Calculated properties

r2SCAN predicts that rhombohedral Ni2RuIrAl4 [No. 166] has an absorption cross section per unit volume of a small sphere in water from 400 to 700 nm of 21 μm²/μm³ and an absorption cross section per unit volume of a small sphere in water from 700 to 1350 nm of 7.1 μm²/μm³.